Calculations on LiLaTl (space group P-62m) with r²SCAN yield a density of 7.01 g/cm^3, a decomposition energy (negative if stable) of 2 meV/atom, a cohesive energy (E_coh) of 2.94 eV/atom and an electronic density of states at the Fermi level N(EF) of 0.92 per eV per atom.